| formula | space group | system | functional | remark | E_vac − E_VBM [eV] |
|---|---|---|---|---|---|
| rhombohedral CsSrBr3 (cesium strontium bromide) | R3c | (11-20) facet, 4.2 Å film | r2SCAN | - | 6.47 |
| monoclinic Sr2ZnPAs (100) | P2_1/m | 21.1 Å film | HISS | - | 3.55 |
| GeP (germanium phosphide) | - | two-dimensional crystal | TASK | - | 5.90 |
| hexagonal NaICl2 (10-10) | P6_3/mmc | 11.4 Å film | PBEsol | - | 6.00 |
| ZrBrCl | - | point defect Se_Cl in a sheet, 12.5% Se | r2SCAN | doubtful | 4.75 |
| triclinic Na3LiWO5 (010) | P-1 | 11.4 Å film | GAM | - | 4.21 |
| trigonal RbTlS (11-20) | P3m1 | 6.4 Å film | PBEsol | - | 3.93 |
| HfSTe | - | point defect Ti_Hf (12-fold site) in a sheet, 1 in 12 | HISS | doubtful | 5.32 |
| CdGeN2 | Pna21 | (010) surface, 6.9 Å film | HSEsol+SOC | - | 6.36 |
| MnTeMoO6 | - | point defect Va_Mn⁰ in a sheet, 36-atom cell | r2SCAN+rVV10 | doubtful | 6.38 |
| trigonal ZnHfN2 (11-20) | P3m1 | 6.5 Å film | r2SCAN+rVV10 | - | 4.62 |
| InAlBi2 | I-42d | (110) surface, 9.3 Å film | HSE06 | - | 4.50 |